At the r2SCAN+rVV10 level, a neutral Nᵢ center in ScTaFe₄ in F-43m (24-atom cell, from the pure elements) (remark: doubtful: it includes the strain energy of another functional's geometry) shows a formation energy of -0.35 eV.

According to DFT (r2SCAN), a neutral Hᵢ center in Cs₂LiMnH₆ in P-3 (30-atom cell, from the pure elements) has a formation energy of 0.37 eV.

According to r2SCAN+rVV10, a neutral Vac_Ta center in PdTa₂Te₆ in C2/m (27-atom cell, from the pure elements) has a formation energy of 3.22 eV.

At the r2SCAN+rVV10 level, a neutral Mo vacancy (15-fold site) in Mo4Cr3 in P6/mmm (28-atom cell, Cr-rich) shows a formation energy of 4.38 eV.

At the DFT (LDA) level, a neutral S_Se center (site 3 of 3) in Cd₅ZnS₃Se₃ in P3m1 (36-atom cell, from the pure elements) (remark: doubtful: it includes the strain energy of another functional's geometry) shows a formation energy of -0.21 eV.

According to DFT (LDA), a neutral Vac_Zn center (site 1 of 4) in ordered ZnS₀.₇₅Te₀.₂₅ in R3m (32-atom cell, from the pure elements) (remark: doubtful: it includes the strain energy of another functional's geometry) has a formation energy of 2.30 eV.

According to r2SCAN+D3(BJ)-ATM, a neutral Vac_Pd center (4-fold site) in Y₂Pd₃RhGe₄ in P-4m2 (40-atom cell, from the pure elements) has a formation energy of 1.94 eV.

According to r2SCAN+SOC, a neutral Teᵢ center in Sc₄GaTe₂Se in P2/m (32-atom cell, from the pure elements) (remark: doubtful: it includes the strain energy of another functional's geometry) has a formation energy of 2.03 eV.

According to hybrid DFT (HSE06), a neutral Ga interstitial in Ba2Pd4Zn3Ga in P-4m2 (30-atom cell, from the pure elements) (remark: doubtful: it includes the strain energy of another functional's geometry) has a formation energy of 1.05 eV.

At the r2SCAN+SOC level, a neutral Rh vacancy in Ta4Rh3 in P6/mmm (28-atom cell, Rh-rich) (remark: doubtful: it includes the strain energy of another functional's geometry) shows a formation energy of 3.30 eV.

At the DFT (r2SCAN) level, a neutral Vac_Lu center in NaLuRuH₆ in F-43m (36-atom cell, from the pure elements) shows a formation energy of 8.74 eV.

According to PET-OMat-S (machine-learned potential), a neutral Vac_Co center (next to 10 Co and 2 Ge) in Co₈Ge in I4/mmm (27-atom cell, Co-rich) has a formation energy of 1.36 eV.

According to vdW-DF-cx, a neutral Vac_Ge center (site 3 of 6) in Ge₆STe₅ in Pm (24-atom cell, from the pure elements) (remark: doubtful: it includes the strain energy of another functional's geometry) has a formation energy of 1.16 eV.

According to r2SCAN+SOC, a neutral Hᵢ center in Mg₂TaPd₉ in P4/mmm (24-atom cell, from the pure elements) (remark: doubtful: it includes the strain energy of another functional's geometry) has a formation energy of -0.51 eV.

At the DFT (PBEsol) level, a neutral Al_Hf center in HfAuAl in P31m (27-atom cell, from the pure elements) shows a formation energy of 0.83 eV.

According to hybrid DFT (HSE06), a neutral Vac_W center (site 2 of 3) in W₃Rh₅ in Amm2 (32-atom cell, W-rich) (remark: doubtful: it includes the strain energy of another functional's geometry) has a formation energy of 2.12 eV.